Crystal  Symmetry  Functional  Remark  Elastic stiffness constant C11 [GPa]  Elastic stiffness constant C12 [GPa]  Elastic stiffness constant C13 [GPa]  Elastic stiffness constant C33 [GPa]  Elastic stiffness constant C44 [GPa]  Elastic stiffness constant C66 [GPa]  experimental value
SiB₆ (silicon hexaboride)  Pm3̄m  vdW-DF-cx  from a calculation that gave no moduli  403  24.4  24.4  403  -11.0  -11.0  -
In  I4/mmm  r²SCAN+D3  in the listed cell's axes, as a mean over any domains of the calculated Fm-3m structure; from a calculation that gave no moduli  51.7  39.5  46.5  44.7  6.1  -0.9  C11 45.2 GPa (tetragonal, single crystal), C12 40 GPa (single crystal), C13 41.51 GPa (bct, single crystal, 300 K), C33 44.9 GPa (tetragonal, single crystal), C44 6.55 GPa (single crystal, 293 K), C66 12.2 GPa (single crystal, 293 K)
Mg₇Si₄O₁₄(OH)₂  C2  BLYP  in the model cell's axes, which needn't be the real crystal's  223  53.3  72.0  254  76.4  73.9  -
cubic Laves phase HfV₂  -  rVV10  from a calculation that gave no moduli  145  148  148  145  0.8  0.8  C11 128 GPa (Laves C15, 200 K), C12 102 GPa (Laves C15, 200 K), C44 17 GPa (Laves C15, 200 K)